HISS+SOC run on monoclinic MgCd2STe2 (space group #8), (010) surface plane, 11.0 Å film finished: calculated E_g = 2.80 eV
HSE06 hybrid DFT run on tetragonal MgSc5Ir4 (space group #123) finished: calculated E_g = 0.00 eV
HSEsol+SOC run on monoclinic BiSO3F (space group #11), (001) surface plane, 12.9 Å film finished: calculated E_g = 2.98 eV
HLE17 run on orthorhombic BeZnSe2 (space group #31), (100) surface plane, 9.5 Å film finished: calculated E_g = 3.42 eV
HSE06 hybrid DFT run on hexagonal CoNi3 (space group #187), (11-20) surface plane, 7.4 Å film finished: calculated E_g = 0.00 eV
HSE06 hybrid DFT run on orthorhombic Ag2CuPS4 (space group #39) finished: calculated E_g = 2.34 eV
r²SCAN+rVV10 run on orthorhombic germanium monoxide (space group #44), free-standing 2D crystal, 4 layers finished: calculated E_g = 2.67 eV
HSE06 hybrid DFT run on monoclinic Al4Ga2PN5 (space group #5) finished: calculated E_g = 1.16 eV
HSE06 hybrid DFT run on orthorhombic Ba4BiI5 (space group #71) finished: calculated E_g = 1.86 eV
HSE06 hybrid DFT run on tetragonal TaNbMoMn (space group #99), (110) surface plane, 6.6 Å film finished: calculated E_g = 0.00 eV
HISS run on monoclinic Mg2MnCl6 (space group #12), free-standing 2D crystal, 2 layers finished: calculated E_g = 5.97 eV
HSE06 hybrid DFT run on orthorhombic Y2Cr3FeCo2C2 (space group #69) (remark: not the ground state; doubtful: the cell isn't fully relaxed) finished: calculated E_g = 0.00 eV